Calculated properties

amorphous Ga-Zn oxide (Ga:Zn = 1:1), Ga atom (bonded to 4 O; 3.74 Å from the defect) at an O vacancy (charge 0; the missing O was bonded to 2 Ga and 1 Zn; nearest metals Zn at 1.6 Å, Ga at 1.6 Å, Ga at 2.7 Å, Zn at 3.7 Å and Ga at 3.7 Å) by DFT-r2SCAN (remark: not checked against measurements; a learned potential made the glass; with the core hole its sign may differ) => initial-state gallium 1s core-electron binding energy minus its mean value in the film without defects 0.33 eV, initial-state Ga 1s core-level binding energy shift relative to the same atom in the defect-free structure 0.06 eV
C-doped 180° (010) domain wall (C on the Hf site) in the polar orthorhombic Pca2_1 phase of Hf0.5Zr0.5O2, cations ordered in alternating (001) layers, Pbca-type wall reversing the tetragonal pattern but keeping polar-layer registry, q = 0 defect on the (0, 0, 0) site of the paraelectric parent cell, one per 53 Å² of wall by PBEsol on r2SCAN+rVV10 geometries (remark: not checked against measurements; the two domains differ here, though by symmetry they shouldn't) => binding energy between defect and domain wall, E_b > 0 for attraction -0.004 eV, defect energy offset between the two domains, magnitude 0.426 eV
the second transition state in the aqueous cleavage of the Si-O bond of Si(OH)3-OSiF3 (a cluster model of SiO2) by acid hydrolysis with H3O⁺, 3 further explicit waters, etchant at 1 mol/L, associative path; at this point: Si-O breaks and H transfer by B3LYP-D4/C-PCM => Si(central)–O(leaving) bond length 1.982 angstrom, magnitude of the imaginary frequency ν‡ 278 1/cm
the reaction RhCl(CO)2* + Al* → Rh(CO)2* + AlCl* on Rh(111) by optB88-vdW//rev-vdW-DF2 (remark: the same calculation in rev-vdW-DF2 missed its lab check; the saddle is only one stage's, and another may be higher; DFT didn't follow the whole path) => E_a relative to separately adsorbed reactants 0.19 eV
Si, As-Se pair (AsSi–SeSi), spin state with total moment 0 μB for defect charge +1 and 1 μB for defect charge 0 by HISS (remark: such values missed their lab check) => FWHM at 0 K of the luminescence from electron capture by a centre of charge +1 0.06 eV, FWHM at 0 K of the luminescence from hole capture by a centre of charge 0 0.07 eV
amorphous mixed oxide of indium, gallium and zinc in the atomic proportions 10:1:1, nearest metal to an H on metal at an O vacancy holding one H (charge +1) by r2SCAN ΔSCF (remark: not checked against measurements; a learned potential made the glass; without the cell's charged background, about 0.2 eV higher per unit of positive charge) => mean In 3d core-level binding-energy shift over 11 In sites (relative to the In mean in the defect-free film) 0.32 eV, In 3d CLS (min. of 11 In sites, site BE minus average In BE in the defect-free film) 0.13 eV, highest indium 3d binding-energy shift among the 11 sites occupied by indium, with that element's mean in the defect-free film taken as zero 0.64 eV, In 3d core-level shift (CLS) from the mean In 3d binding energy of the defect-free film, averaged over the 7 sites with 4 O and 1 H nearest neighbours 0.24 eV, In 3d core-level shift (CLS) from the mean In 3d binding energy of the defect-free film, averaged over the 3 sites with 5 O and 1 H nearest neighbours 0.39 eV
h-BN-like Al0.75Sc0.25N with 8.33% Lu substitution on the cation sublattice, layers constrained to be planar, fully relaxed, single Al32Sc12Lu4N48 SQS by r2SCAN+rVV10 (remark: not checked against measurements) => unit-cell parameter a 3.444 angstrom, lattice constant c 4.319 angstrom
amorphous SiO2 with 4.1×10¹⁴ OH/cm², reaction O-[C3H9Si]* + Ru(EtCp)(dmpd) → O-Ru(EtCp)* + [C3H9Si]dmpd (Ru(EtCp)(dmpd) = (2,4-dimethylpentadienyl)(ethylcyclopentadienyl)ruthenium) at a full inhibitor layer of (dimethylamino)trimethylsilane (bound by SiMe3(NMe2) + H* → SiC3H9* + C2H7N; 2.8 per nm²), less one molecule per cell,, cell footprint 1.45 nm², gas pressure set to 10 Pa by transition-state theory on r2SCAN+rVV10 (remark: not checked against measurements; a higher saddle may lie on the way; from a constrained structure, not a true saddle; one patch of a glass that a learned potential made; the slab has a lower form; with estimated vibrations) => base-10 logarithm of the Arrhenius A factor for reaction from the adsorbed precursor state in s⁻¹ at 250 °C 13.4, base-10 logarithm of the unimolecular rate constant from the adsorbed state in s⁻¹ at 250 °C -13.0
reaction of WCl6 with N2H4 to form W(NH2NH)Cl5 and HCl in the gas phase by PW6B95-D3(BJ)//ωB97X-D3(BJ) (remark: the same calculation in ωB97M-V missed its lab check on activation energies) => activation enthalpy ΔH‡ at 298 K for the singlet pathway from isolated reactants 47.6 kJ mol⁻¹
the gas-phase dissociation TaF4(NHtBu)⁺ → TaF3(NHtBu) + F⁺ by ωB97M-V//ωB97X-D3(BJ) (remark: not checked against measurements; the ion is at best metastable) => 0 K dissociation energy 14.46 eV
hydroxyl-terminated monoclinic HfO2(-111) with 2.3 terminal and 2.3 bridged OH per nm², band of the bend of OH bonded to two Hf (mixed with the Hf-O stretch of OH bonded to two Hf; the 3rd highest in wavenumber of 3 such; one mode per cell) at the reacting site before the step O-HfCl3* + H2O → O-HfCl2(OH)* + HCl (earlier: HfCl4 binds at O-H and loses Cl as HCl), A_cell = 1.3 nm² by DFT-PBEsol (remark: not checked against measurements; rough, from few k-points) => IR intensity per cell summed over both in-plane directions 100 km/mol
the gas-phase dissociative electron attachment e⁻ + CHFI2 → CFI2⁻ + H by ωB97M-V//ωB97X-D3(BJ) (remark: not checked against measurements) => 0 K thermochemical threshold energy 1.55 eV